Calculated properties

Formula, Symmetry, Case, Method, Remark, Result
hexagonal Sc2GeN, P63/mmc, -, r2SCAN meta-GGA, -, ΔEf -1.44 eV/atom
orthorhombic AgSbSe, Pnma, point defect Br_i, "the study of a defect (r²SCAN+rVV10, against HSE06's band edges)", -, "defect formation energy for a midgap Fermi level, minimized over the allowed atomic chemical potentials 1.48 eV; formation energy of the interstitial with the Fermi level at midgap, referenced to the pure element 0.40 eV"
monoclinic Ca5ZnO6(101) slab, C2, -, r²SCAN+rVV10, -, IP 4.14 eV
tetragonal Sc3Si(111) slab, P42/n, -, r2SCAN meta-GGA, -, work function 3.15 eV
cubic calcium hafnate(100) slab, -, -, r²SCAN+rVV10, perhaps lowered by a distortion, surface formation energy 1.32 J/m2
SrCu6Ga6, Immm, -, r2SCAN meta-GGA, -, formation energy E_f of the most favorable swap defect between two different elements 0.24 eV
beta-arsenic telluride, R-3m, point defect V_Te, a hydrogen-like model (on r²SCAN+rVV10's band mass), a hydrogen-like estimate, depth of the deepest anion vacancy level from the nearest band edge (DD-RSH-CAM) 0.00 eV; DD-RSH-CAM donor ionization energy 0.00 eV
monoclinic HgZn2Te3, Cc, -, G₀W₀@r²SCAN (with r²SCAN's spin-orbit coupling added), -, calculated spin-orbit-corrected G0W0 minimum direct gap 1.28 eV; calculated offset of the smallest direct gap above the band gap in G0W0 with SOC 0.00 eV
Fe5CoGa2, P-4m2, (001) surface, r2SCAN meta-GGA, -, surface formation energy 2.06 J/m2
orthorhombic Sr3Ir, Cmcm, -, optB86b-vdW, -, density ρ 5.42 g/cc; energy relative to the most stable decomposition products 2 meV atom⁻¹; DOS at EF 0.62 per eV per atom
tetragonal MgNi2F6, P42/mnm, -, r2SCAN meta-GGA, -, calculated band gap Eg 3.52 eV
tetragonal Ba4Mo3O10, I4/mmm, -, HSE06 hybrid DFT, the magnetic order is undecided, magnetic moment 0.00 Bohr magnetons per atom